Calculated properties

Zr6VGa2 (P-62m) by MACE-MPA-0 (machine-learned potential) -> min. optical phonon freq. at Γ (imag. as negative) 69.53 1/cm